Simulation summary

compound  space group  system  method  result
rhombohedral BaSr₂Al₃Sn₃H₃  R3  -  DFT-PBEsol  min. optical phonon freq. at Γ (imag. as negative) 70.11 cm⁻¹
ZrLiSi  P-6m2  -  HISS  min. optical phonon freq. at Γ (imag. as negative) 178.6 cm⁻¹
hexagonal Ga₂Sb  P6₃/mmc  uniaxial strain ∥ [0001]: +2.4%, transverse dimensions constant  DFT-HSE06  min. optical phonon freq. at Γ (imag. as negative) -36.31 cm⁻¹
eta-AuSn₄  Ccce  (001)-plane biaxial strain: +1.6%  DFT-r2SCAN  min. optical phonon freq. at Γ (imag. as negative) 31.69 cm⁻¹
ScI3  R-3  +1.5% biaxial strain in the (0001) plane  DFT (LDA)  min. optical phonon freq. at Γ (imag. as negative) 44.16 cm⁻¹
orthorhombic lanthanum yttrium sulfide  Cmcm  -  DFT-r2SCAN  min. optical phonon freq. at Γ (imag. as negative) 68.87 cm⁻¹; one-third of the trace of the high-frequency dielectric tensor 6.439; zero-frequency electronic refractive index (directional average) 2.538
In3Ga2AsSb4  R3m  -2.25% uniaxial strain along [0001]  SOGGA  min. optical phonon freq. at Γ (imag. as negative) 25.04 cm⁻¹
rhombohedral Lu₂AsBi  R3̄m  (0001)-plane biaxial strain: +1.2%  DFT-HSE06  min. optical phonon freq. at Γ (imag. as negative) 81.82 cm⁻¹
Ta₂AlC MAX phase  -  (101̄0)-plane biaxial strain: +2.4%  DFT-PBEsol  min. optical phonon freq. at Γ (imag. as negative) 58.67 cm⁻¹
rhombohedral BaPdCuGa  R3m  -  DFT-r2SCAN  min. optical phonon freq. at Γ (imag. as negative) 46.74 cm⁻¹
CaSiTeO6  P-6c2  +4.5% uniaxial strain along [0001], other dimensions held  DFT-PBEsol  min. optical phonon freq. at Γ (imag. as negative) 51.85 cm⁻¹; one-third of the trace of the high-frequency dielectric tensor 3.440; zero-frequency electronic refractive index (directional average) 1.855; double refraction (ne − no) -0.173
monoclinic Sc₄TiVNi₆  C2/m  at 5 gigapascals  PET-OMAD-S (machine-learned potential)  min. optical phonon freq. at Γ (imag. as negative) 54.82 cm⁻¹
TiPdNi2Ge2  P4mm  -  DFT-r2SCAN  min. optical phonon freq. at Γ (imag. as negative) 82.14 cm⁻¹
triclinic Cu₂InAlSe₃S  P1  -  DFT-r2SCAN  min. optical phonon freq. at Γ (imag. as negative) 61.59 cm⁻¹
monoclinic HfZrS₃Te  Cm  (100)-plane biaxial strain: -1.5%  r2SCAN+D3(BJ)  min. optical phonon freq. at Γ (imag. as negative) 67.35 cm⁻¹
cubic IrAg₇  Fm3̄m  (001)-plane biaxial strain: -1.5%  DFT-HSE06  min. optical phonon freq. at Γ (imag. as negative) 69.54 cm⁻¹
orthorhombic La₄O₄TeS  Cmmm  -  DFT-r2SCAN  min. optical phonon freq. at Γ (imag. as negative) 47.79 cm⁻¹; one-third of the trace of the high-frequency dielectric tensor 5.651; zero-frequency electronic refractive index (directional average) 2.377
monoclinic Hf₂PtSe₃STe₂  Cm  -  SevenNet-l3i5+D3(BJ) (machine-learned potential)  min. optical phonon freq. at Γ (imag. as negative) 36.51 cm⁻¹
tetragonal TiCoSi  P4/nmm  at 15 gigapascals  DFT-HSE06  min. optical phonon freq. at Γ (imag. as negative) 193.4 cm⁻¹
monoclinic CsKH₂S₂  Pm  (100)-plane biaxial strain: +1%  DFT-r2SCAN  min. optical phonon freq. at Γ (imag. as negative) 37.02 cm⁻¹; one-third of the trace of the high-frequency dielectric tensor 2.681; zero-frequency electronic refractive index (directional average) 1.637
triclinic AlSeCl₇  P1  -  MACE-MPA-0+D3(BJ) (machine-learned potential)  min. optical phonon freq. at Γ (imag. as negative) 23.46 cm⁻¹
trigonal Zr₃TiIn₂C₂  P3m1  -  PET-MAD-S 1.6 (machine-learned potential)  min. optical phonon freq. at Γ (imag. as negative) 58.34 cm⁻¹
cubic ZrCo₃B  Pm3̄m  -  MACE-MPA-0 (machine-learned potential)  min. optical phonon freq. at Γ (imag. as negative) 116.4 cm⁻¹
rhombohedral LaBiAl₂O₆  R3  (0001)-plane biaxial strain: +2%  DFT-PBEsol  min. optical phonon freq. at Γ (imag. as negative) 82.75 cm⁻¹; one-third of the trace of the high-frequency dielectric tensor 5.584; zero-frequency electronic refractive index (directional average) 2.363; double refraction (ne − no) -0.035